[PET-OMat-S (machine-learned potential)] W3Mo3Al2C4 (space group P-3m1, No. 164) (remark: without LO-TO splitting): highest-frequency Γ mode without LO–TO splitting = 637 cm-1